MACE-MPA-0 (machine-learned potential) run on ZnGa2Te4 (space group P-42m) (remark: without LO-TO splitting) finished: highest zone-center phonon frequency = 202 cm⁻¹
MACE-MPA-0 (machine-learned potential) run on Al4Cr3Cu4W (space group I4mm) finished: volume = 13 Å³ per atom
SevenNet-0 (machine-learned potential) run on F8Pb2Sn (space group C2/m) finished: volume = 17 Å³ per atom
r²SCAN run on Co2MoNb2Ta (space group Fmm2) finished: lattice constant a = 4.922 Å, lattice constant b = 8.561 Å, lattice constant c = 8.522 Å, density = 10.74 g/cm³, mean distance to the nearest neighbour = 2.541 Å
GGA-PBEsol run on La2NiAs2 (space group I4/mmm) finished: lowest optical phonon at the zone centre (negative if imaginary) = 43.31 cm⁻¹
HSE run on As3MoTaW (space group R3) finished: lowest optical phonon at the zone centre (negative if imaginary) = 127.3 cm⁻¹
MS-B86bl run on MoNW (space group Pmmn) finished: volume = 12 Å³ per atom
r²SCAN run on AgAl2Au2La (space group P-3m1) finished: density of states within about 0.2 eV of the Fermi level = 0.465 states/eV per atom, Drude plasma energy (mean over directions) = 5.135 eV, Drude plasma energy (in the basal plane) = 5.857 eV, Drude plasma energy (along c) = 3.240 eV, resistivity times mean free path, ρλ (mean over directions) = 13.50 10⁻¹⁶ Ω m², resistivity times mean free path, ρλ (in the basal plane) = 10.67 10⁻¹⁶ Ω m²